Simulation summary

DFT (r2SCAN) run on LuGeF7 (P6_3/m) finished: volume per atom = 13.2 Å^3/atom
DFT (r2SCAN) run on MgRh4Al3 (P4/mmm) finished: intraband plasma energy at the r2SCAN level = 4.90 eV, electrical resistivity of a square nanowire 8 nm wide at 300 K (r2SCAN) = 23.9 micro-ohm cm, Ziman resistivity ρ_e-ph at T = 77 K (r²SCAN) = 0.31 micro-ohm cm, Drude relaxation time at 300 K (r2SCAN) = 71.2 fs, resistivity anisotropy ρ_max/ρ_min (r2SCAN) = 1.06, lowest principal value of ρ_e-ph at 300 K from the r2SCAN functional = 2.76 micro-ohm cm
hybrid DFT (HSE06) run on ZnGaBO4 (I-4) finished: theoretical energy gap = 5.04 eV
DD-r2SCANH with spin-orbit coupling run on ordered CuTe0.5S1.5 (Cc) finished: bandgap difference (lowest direct − fundamental, DD-r2SCANH) = 0.23 eV